Task: estimate the DFT-r2SCAN result for C on the Si site at the Si-terminated NiSi2(111)/Si-terminated 3C-SiC(111) coincidence interface (1 solute per 1.13 nm², 9:13 surface unit cell match, twist angle 13.9°, SiC strain 2.9% and 2.9%) (remark: not checked against measurements; an idealized interface, with no sites tried inside the SiC; the solute relaxes over 1 Å off that site).
Answer: segregation energy from its most stable form, off the lattice sites beside an empty Si site, in bulk NiSi2 (negative if bound) (most stable site) -1.70 eV

Q: What does DFT-PBEsol give for W on a Si site at the Σ5 (310)[001] symmetric tilt grain boundary of CaF2-type NiSi2 (solute concentration at the boundary of 1 atom/0.92 nm²) (remark: not checked against measurements; the solute relaxes over 1 Å off that site)?
A: The segregation energy from its most stable form, off the lattice sites beside an empty Si site, in bulk NiSi2 (negative if bound) (most stable site) is -0.78 eV.